| Crystal | Symmetry | Case | Theory | Remark | Result |
|---|---|---|---|---|---|
| gallium zinc oxide (amorphous, 5 Ga per 1 Zn) | - | Ga atom (with a share of the trapped electrons; neighbours O at 1.85, 1.91 and 1.97 Å; nearest metal Ga at 2.40 Å; 1.56 Å from the defect) at an O vacancy with one H 2.2 Å away (charge -1; as H on metal; the missing O was bonded to 2 Ga and 1 Zn; the metals nearest to the vacant site are Ga at 1.4 Å, Ga at 1.6 Å, Zn at 2.4 Å, Ga at 2.7 Å and Zn at 3.1 Å) | r2SCAN ΔSCF | not checked against measurements; a learned potential made the glass; metals trap two of the electrons; without the cell's charged background, about 0.2 eV higher per unit of positive charge | gallium 2p core-level binding energy minus its mean value in the film without defects -0.51 eV |
| CH3 adsorbed on Ni-terminated δ-Ni2Si(100) (axes b < a < c) precovered with 13.4 Si per nm² | - | 1.05 nm² cell | RPBE//rev-vdW-DF2 | the same calculation in rev-vdW-DF2 missed its lab check on clean surfaces; the surface itself rearranges | adsorption energy E_ads (negative = bound) -2.62 eV; change in adsorption energy relative to the clean surface (positive = weaker binding) -0.99 eV |
| Ge vacancy near the SiO2/strained Si0.5Ge0.5(001) interface (in-plane lattice parameter of Si) | - | 6.2 Å into the Si0.5Ge0.5 from interface 2, at a site bonded to 2 Ge + 2 Si | HISS | one site in one model; a nearby site is lower; a lower state of another sort isn't counted; not converged with the cell's size; the same calculation in HSE06 missed its lab check | disproportionation energy U_eff for 2 D^q → D^(q+1) + D^(q−1), q = -2 0.83 eV |
| reactant complex of the gas-phase oxidative addition Ru(C2H5)Cp(CO) + PH3 → RuH(C2H5)(PH2)Cp(CO) | - | singlet | ωB97M-V//ωB97X-D3(BJ) | not checked against measurements | ΔH_298 with respect to the isolated reactants -105.6 kJ mol⁻¹ |
| indium gallium oxide (amorphous, 2 In per 1 Ga) | - | O atom (of a hydroxyl; neighbours In at 2.12 Å (which has 6 O), In at 2.17 Å (6 O), In at 2.34 Å (6 O); H at 0.998 Å; 1.0 Å from the defect) at interstitial H (charge +1; as a hydroxyl; nearest metals In at 2.4 Å, In at 2.4 Å, In at 2.7 Å, Ga at 2.7 Å and Ga at 2.9 Å) | LAK with a full core hole on r2SCAN geometries | such values missed their lab check; a learned potential made the glass | O K-edge XANES onset shift (same atom, with defect minus without) 2.21 eV; shift of the intensity-weighted mean energy of the O K-edge absorption vs. the same atom with the defect absent 1.14 eV |
| bare tetragonal SrTiO3(001), TiO2-ended | - | ordered monolayer of the sulfonic acid C12H26O3S (R-SO3H → RSO3* + H*, R = dodecyl, H* on a surface anion), 3.3 molecules per nm², 1 per cell | rev-vdW-DF2 | - | total number of gauche linkages in the tails 0 per cell; number of adsorbate–surface bonds averaged over the molecules 2 per molecule; avg. bond length, adsorbate O to substrate Ti 2.09 Å |
| third intermediate in the aqueous cleavage of the Si-N bond of Si(OH)F2-NHSiH3 (a cluster model of silicon nitride) by HF2⁻ with NH4⁺ | - | 3 further explicit waters, etchant at 1 mol/L, its parts already together, associative path; at this point: adduct | ωB97M-V/SMD//B3LYP-D4 | - | Si-N Wiberg bond order (bond to the leaving group) 0.44; IAO-derived charge of the silicon center 1.93 e; intrinsic atomic orbital (IAO) charge of the departing nitrogen -0.93 e |
| SiH3Cl* → SiH2Cl* + H* reaction on dmap-precovered (1.9 dmap/nm²) NiSi(111) with Ni/Si termination | - | 1.54 nm² cell, dmap: 1-dimethylamino-2-propoxide | RPBE//rev-vdW-DF2 | the layer has a lower arrangement that the search missed; it binds differently on the clean surface; the clean surface's cell may differ in width; the clean surface's value is doubtful | change in apparent activation energy relative to the clean surface, both measured from the gas phase 0.13 eV |
| gas-phase abstraction Pt(MeCp)(CH3)3 + CF3 → Pt(MeCp)(CH2)(CH3)2 + CHF3 | - | - | PBE0-D3(BJ)//ωB97X-D3(BJ) | the same calculation in ωB97M-V missed its lab check on transition metals' reaction enthalpies | molar reaction enthalpy Δ_rH at T = 298 K -23.0 kJ mol⁻¹ |
| amorphous In-Ga-Zn oxide (In:Ga:Zn = 1:3:2) | - | Zn atom (bonded to 4 O; 3.46 Å from the defect) at an O vacancy with one H 3.9 Å away (charge -1; as H on metal; the missing O was bonded to 2 Ga and 1 Zn; the metals nearest to the vacant site are Zn at 1.2 Å, Ga at 1.8 Å, Ga at 2.2 Å, Zn at 3.1 Å and Zn at 3.6 Å) | r²SCAN | such values missed their lab check; a learned potential made the glass; metals trap two of the electrons, and in HSE06 such forms are almost never as stable as charge +1; includes a lasting rearrangement of the glass | zinc-67 quadrupolar coupling C_Q -19.3 MHz; quadrupole asymmetry parameter η 0.73 |
| the reaction Cu(P(CH3)3)(Cp)* → Cu(P(CH3)3)* + (Cp)* on Al/Cu-terminated θ-CuAl2(101) | - | - | rev-vdW-DF2 | this method puts whole depositions too far uphill; a bond is so stretched that an adsorbate may be little more than its pieces | reaction energy for separately adsorbed reactants and products -0.94 eV |
| NbAl3 (niobium trialuminide) | I4/mmm | vacancy-mediated palladium diffusion, on Al's site, paired with a vacancy of Al | r²SCAN | - | Bader charge of Pd in the lowest-energy configuration -2.08 e; magnetic moment of Pd in the lowest-energy state 0 Bohr magnetons; relaxation volume Ω_rel of the lowest-energy state -1.0 Å^3; shortest Pd-Al distance in the lowest-energy state 2.64 Å; shortest Pd-Nb distance in the lowest-energy state 2.94 Å |
| reaction TiBr4(g) + 8 SiH2I2(g) → TiSi2(s) + 4 SiI4(g) + 2 SiBr2(g) + 8 H2(g) | - | - | optB88-vdW//rev-vdW-DF2 | this method missed its lab check, putting depositions too far uphill | ΔE_elec of reaction 2.90 eV; Gibbs free energy of reaction at 200 °C and 1 bar partial pressure of each gas 0.47 eV; Gibbs free energy of reaction at 300 °C and 1 bar partial pressure of each gas 0.04 eV; Gibbs free energy of reaction at 400 °C and 1 bar partial pressure of each gas -0.42 eV |
| monoclinic HfO2(-111) with hydroxyl coverages of 2.3 OH/nm² (terminal) and 2.3 OH/nm² (bridging) | - | reaction O-Ta(NtBu)(NEt2)2* + H2O → O-Ta(NtBu)(NEt2)(OH)* + HNEt2 (co-reactant's ligand exchange; following O-H* + Ta(NtBu)(NEt2)3 → O-Ta(NtBu)(NEt2)2* + HNEt2; the grafted Ta is bonded to two O of the surface), 1.31 nm² cell | rev-vdW-DF2//r2SCAN+rVV10 | r2SCAN+rVV10 missed its lab check on barriers; a higher saddle may lie on the way; the barrier may be largely the molecule's release from another site | activation barrier relative to the adsorbed state 0.96 eV; transition-state energy relative to the separated reactants -0.13 eV; reverse barrier from an intermediate 0.95 eV |
| cubic Y2O3 | Ia-3 | Si on Y's site next to Zr on Y's site, charge -2, on the Y site with 6 O at 2.25 to 2.33 Å and the Y site with 6 O at 2.28 Å, atom: O with 1 Zr at 1.95 Å and 2 Y at 2.19 to 2.35 Å, 2.0 Å from the defect | HSE06 ΔSCF on r2SCAN geometries | such values missed their lab check | binding-energy shift of the O 1s photoemission peak from its position in the defect-free material -1.15 eV |
| splitting of chemisorbed Al(C2H5)Cl into adsorbed Al(C2H5) and a chlorine adatom on Al-terminated NiAl(100) | - | - | harmonic transition-state theory on rev-vdW-DF2 | this method missed its lab check on barriers | log10(k_1/s⁻¹), forward step, T = 200 °C 11.5; log10(k_1/s⁻¹), forward step, T = 300 °C 11.7; log10(k_1/s⁻¹), forward step, T = 400 °C 11.9; log10 of the reverse rate constant in s⁻¹ at 300 °C, per site at unit coverages 7.1 |
| bare ruthenium (0001) substrate | - | band of the bend of CH bonded to two C and Ru (mixed with the C-C stretch of CH bonded to two C and Ru; the 4th highest in wavenumber of 6 such; one mode per cell) at the reacting site before the step C5H5* → C5H4* + H* (earlier: Cp is adsorbed alone), 1.0 nm² cell | rev-vdW-DF2 | such values missed their lab check in r2SCAN+rVV10 | wave number (harmonic) 939 cm⁻¹ |
| Sc-doped polar orthorhombic HfO2 (Pca2₁) with Sc on 6.25% of cation sites and charge-compensating vacancies on 1.56% of O sites | - | clamped to the polar phase's (001) plane at +3% biaxial strain, in its own lowest orientation, one quasi-random Hf30Sc2O63 cell | r2SCAN+rVV10 | - | average effective coordination number of Sc 5.9; mean bond length at Sc sites 2.146 Å; average effective coordination number of Hf 6.5; mean bond length at Hf sites 2.137 Å; average effective coordination number of O 3.3; mean bond length at O sites 2.138 Å |
| cell of 16 CaO formula units in the NaCl structure with 1 Sr substituting for Ca | - | stress-free, space group Im-3m, pseudocubic axes a ≤ b ≤ c | GGA-PBEsol | the same calculation in PBEsol on the r2SCAN+rVV10 structure missed its lab check | aa component of the electronic dielectric tensor 3.86; ε_∞ along b 3.86; high-frequency relative permittivity parallel to the c axis 3.86 |
| Si–O bond scission in Si(OH)3-OSiH3, a molecular model of SiO2, via acidic hydrolysis with H3O⁺ in water | - | 4 further explicit waters, etchant at 1 mol/L, an alternative to the lowest path found, associative path | ωB97M-V/C-PCM//B3LYP-D4 | this method missed its lab check; probably too high, as the hydronium must stay beside the bond | Gibbs energy of activation at 25 °C taken as the largest increase from the reactants or any preceding minimum 92.8 kJ mol⁻¹ |
| ordered Hf0.5Zr0.5O2 | Pc | (Ta_Hf–Y_Zr) defect complex, polar orthorhombic phase, Hf and Zr in alternate (001) planes, charge +1, spin 1/2, about C1 symmetry, nucleus: Ta with 7 O at 1.92 to 2.26 Å, part of the defect, 4.84 Å from the atom with the most spin | DD-PBE0 on HSE06 geometries | a lower, rearranged state exists | net spin within the atom's Voronoi cell 0.000 electrons |
| the reaction Mo(acac)3* → Mo(CH3C(O)CC(CH3)O)(acac)2* + H* on Mo(110) precovered with 24.0 B per nm² | - | 1.75 nm² cell, acac: acetylacetonate | optB88-vdW//rev-vdW-DF2 | the same calculation in rev-vdW-DF2 missed its lab check on clean surfaces' barriers; the search may have missed a lower arrangement of the layer; the clean surface was searched harder than the layer; it binds differently on the clean surface | change in apparent activation energy relative to the clean surface, both measured from the gas phase 4.43 eV |
| bare amorphous InGaZnO4 | - | Cl atom (bonded to Ta; Cl-Ta 2.32 Å) of intact adsorbed TaCl5, coverage 0.86 per nm² | PBEsol ΔSCF on r2SCAN+rVV10 geometries | not checked against measurements; one small patch, and a learned potential made the glass; partly dissociated, with a bond stretched by over 18%; a bond of the surface opens | Cl 2p3/2 CLS relative to gas-phase TaCl5 (Cl bonded to Ta, averaged over 5 atoms) -1.48 eV |
| gaseous POF | - | name: fluorooxophosphorus | G0W0@ωB97X-D3(BJ)//ωB97X-D3(BJ) | - | E_B of occupied level 1 (numbered from the HOMO, degenerate levels grouped) 12.2 eV; E_B of occupied level 2 (numbered from the HOMO, degenerate levels grouped) 13.8 eV; E_B of occupied level 3 (numbered from the HOMO, degenerate levels grouped) 16.6 eV; E_B of occupied level 4 (numbered from the HOMO, degenerate levels grouped) 17.4 eV |
| Si–Si bond cleavage in the silicon cluster model SiF3-SiF3 by HF in water | - | 3 further explicit waters, etchant at 1 mol/L, associative path | ωB97M-V/C-PCM//B3LYP-D4 | this method missed its lab check | ΔG of the reactant complex vs. separated reactants (25 °C) -0.7 kJ mol⁻¹; free energy of TS1 (Si–F formation with H transfer) relative to the isolated reactants at 25 °C 7.5 kJ mol⁻¹; ΔG(INT1, adduct) at 25 °C relative to separated reactants -17.6 kJ mol⁻¹; G_rel of intermediate 2 after bond scission and attachment of a new group to the center (25 °C, reference: separated reactants) 21.0 kJ mol⁻¹; Gibbs free energy of the product complex relative to the separated reactants at 25 °C -123.4 kJ mol⁻¹ |
| alpha-aluminium oxide | - | (N_O–V_O) defect complex, net spin 0 μB at charge +3 and 1 μB at charge +2, in a metastable form at charge +3 | DD-r2SCAN | a lower electronic state was found; such values missed their lab check | vertical transition energy for radiative electron capture, initial charge state +3 3.68 eV; vertical photoionisation energy for hole release from charge state +3 6.47 eV |
| clean hexagonal La2O3(0001) | - | etch step Cl2(g) → Cl (on 1 La) + Cl (on 2 La and 1 O) (Cl2 breaking its Cl-Cl bond), 1.20 nm² cell | r2SCAN+rVV10 | the molecule's bond ends only stretched, and its full parting wasn't followed | Δμ_⊥ per cell (initial surface → adsorbed products, outward positive) -0.55 e Å |
| monoclinic zirconium oxide | P21/c | (Cl_O–V_O) defect complex, charge 0, spin 1/2, on the O site with 3 Zr at a mean 2.09 Å and the O site with 3 Zr at a mean 2.09 Å, about C1 symmetry, nucleus: Zr with 6 O at 2.03 to 2.32 Å, 4.01 Å from the atom with the most spin | HSE | hardly checked against measurements for such a metal; much of the isotropic part may be the PAW potential's error; the isotropic part is numerically unsure by about 3 MHz; the orbital term is left out, and may be large; the isotropic part lacks core polarization | ⁹¹Zr hyperfine interaction tensor eigenvalue closest to zero 13.0 MHz; intermediate-magnitude principal value of the ⁹¹Zr hyperfine tensor 15.9 MHz; ⁹¹Zr principal hyperfine coupling constant of largest magnitude 20.1 MHz |
| wurtzite aluminium nitride | - | (Li_Al–Mg_Al) defect complex, in its lowest form at each charge | DD-r2SCAN | not checked against measurements | minimum principal component of the elastic dipole tensor, charge state -1, Fermi level at the valence band maximum (positive for expansion) 2.8 eV; intermediate principal component of the defect elastic dipole in charge state -1, Fermi energy at the valence-band maximum, positive for a defect that expands the host 16.8 eV; highest elastic dipole principal value for the defect with charge -1, Fermi level at the top of the valence band (expansion positive) 20.1 eV |
| zinc-blende GaAs | F-43m | C on As's site next to a vacancy of As, net spin 1 μB at charge +1 and 0 μB at charge 0 | r²SCAN | one charge is never the lowest (negative U); one vibration describes it poorly; one charge would lose its carrier to a band; such barriers missed their lab check, and real ones can be far lower | classical barrier for electron capture at charge state +1 (configuration-coordinate diagram) 0.35 eV; classical hole-capture energy barrier from the crossing of the configuration-coordinate curves, initial charge 0 0.25 eV |
| Si substituting for Ti at the Σ3 (112)[1-10] symmetric tilt grain boundary in rock-salt TiN | - | substituting for Ti 1.8 Å from the boundary plane, one solute atom per 0.88 nm² | r²SCAN | not checked against measurements | segregation energy relative to a substitutional site in bulk TiN (negative = favorable segregation) -0.09 eV |
| amorphous In-Ga-Zn oxide (In:Ga:Zn = 3:2:1) | - | O atom (of a hydroxyl; neighbours Zn at 2.20 Å (which has 4 O), In at 2.24 Å (6 O), In at 2.26 Å (5 O); H at 0.968 Å; 0.97 Å from the defect) at interstitial H (charge -1; as a hydroxyl; nearest metals In at 2.6 Å, Zn at 2.6 Å, In at 2.7 Å, Ga at 2.8 Å and Ga at 3.0 Å) | HSE06 on r2SCAN geometries | such values missed their lab check; a learned potential made the glass; it may ionize in a larger cell; metals trap two of the electrons, and in HSE06 such forms are almost never as stable as charge +1 | ¹⁷O quadrupolar coupling constant C_Q -7.02 MHz; quadrupole asymmetry parameter η 0.45 |